DFT (r2SCAN) predicts that Be1 Ca1 Pt1 in P6_3/mmc, no. 194 has a density of 7.21 g/cm³, an energy above competing phases of 43 meV/atom, a cohesive energy of 4.60 eV/atom and a states at Fermi level of 0.34 per eV per atom.
DFT (r2SCAN) predicts that As2 Cu2 Gd1 Li1 in P-3m1, no. 164 has an elongation of the equilibrium shape of 1, a flatness of the equilibrium shape of 1.7, a share of the equilibrium shape on its main form of face of 44 %, a mean surface energy of the equilibrium shape of 0.73 J/m², a formation energy of a 5 nm particle of -0.705 eV per atom and a sphericity of the equilibrium shape of 0.84.
r²SCAN+rVV10 predicts that Pb2 Pd1 in I4/mcm, no. 140 has an energy of formation of -0.23 eV per atom.
PET-MAD, on a structure that it relaxed and DFT didn't gives the (01-12) surface of Hf2NbN3 in P-3m1 an adsorption energy of H by a learned potential, which relaxed the structure of -0.24 eV.
r²SCAN with spin-orbit coupling, ΔSCF scaled to measurement predicts that LaGaBr4Cl2 in P2 (ion: Sb3+) has an energy of Sb³⁺'s A band in absorption of 3.16 eV.
DFT (r2SCAN) predicts that Ir2 K1 Si2 in I4/mmm, no. 139 has a net moment of 0.00 μB per atom.
DFT (r2SCAN) gives BiBO3 in Pnma a density of 7.15 g/cm³, an energy above competing phases of 40 meV/atom and a cohesive energy of 5.34 eV/atom.
DFT (r2SCAN) gives LaScMg2 in Fm-3m a net moment of 0.00 μB per atom.
r²SCAN+rVV10 gives Li1 Te3 Th2 in R-3m, no. 166 an energy of formation of -1.27 eV per atom.
DFT-PBE gives the H2N–Si(μ-O)Si(O)–OCH3 dimer subjected to +2% strain a strain and crowding energy of 0.18 eV per dimer and an ionisation energy of 3.91 eV.
DFT (r2SCAN) gives K2NaBiBr6 in P21/c a hole self-trapping energy of 0.72 eV and a depth of the self-trapped hole's level of 2.22 eV.
r²SCAN+rVV10 gives Cl2 Mo2 S1 in Cmcm, no. 63 a density of 4.60 g/cm³, an energy above competing phases of -17 meV/atom and a cohesive energy of 4.60 eV/atom.
VASP (PBEsol with hybrid band edges) gives a sample of BAs with 10^19.65 Ge and 10^15.4 N dopant atoms per cubic centimeter that was grown at 900 °C (anion share 0, hydrogen pressure 10^−1 bar) before annealing at 700 °C a log10 of the holes per cm³ of 19.54, an acceptor level of 0.0531 eV, a log10 of the compensating charge per cm³ of 18.69, a log10 of the solubility per cm³ of 18.18 and a supersaturation of 1.92 eV.
DFT (r2SCAN) gives Li6SnGe2O9 in C2/m a density of 4.65 g/cm³, an energy above competing phases of 11 meV/atom and a cohesive energy of 4.66 eV/atom.
r²SCAN+rVV10 gives Be1 Si1 Zr1 in P6_3/mmc, no. 194 a volume of 14.5 Å³ per atom.
optB86b-vdW gives Au1 P1 S4 in I-4, no. 82 a density of 4.59 g/cm³ and an energy above competing phases of 99 meV/atom.
DFT (r2SCAN) predicts that Al3 Si1 U1 in Cmmm, no. 65 has a largest atomic moment of 2.01 μB, a magnetisation of 0.00 T, a size of the spin polarisation at Fermi level of 0.0 % and a lead of parallel spins over the best other order of -94 meV per magnetic atom.
DFT (r2SCAN) gives a (0001) slab of Hf1 Pt3 in R-3m, no. 166 a surface energy of 1.89 J/m².
DFT (r2SCAN) predicts that RbGdO2 in R-3m has a calculated least direct gap of 3.88 eV.
r²SCAN, for its lowest face gives Na2ThAs2 in P-3m1 a surface energy of 0.23 J/m² and an ionisation energy of the face of 2.58 eV.
DFT (r2SCAN) gives C1 O4 Zn2 in Pnma, no. 62 a binding energy of a hydrogen-like donor of 50.01 meV, an orbital radius of a hydrogen-like donor of 11.7 Å and a static permittivity that screens a point charge of 12.4.
r²SCAN+rVV10 gives Li4 S4 Ti1 in I-42m, no. 121 an energy of formation of -1.49 eV per atom.
DFT-PBE gives a (3 3 1) slab of fluorite-type cobalt disilicide (spin-unpolarized) a work function of 4.87 eV. As measured, CoSi2 (Fm-3m) has a work function of 4.4 eV (approximate mid-value of reported values).
hybrid DFT (HSE06) gives Li1 O1 Rb1 in Cmce, no. 64 a calculated band gap of 3.95 eV.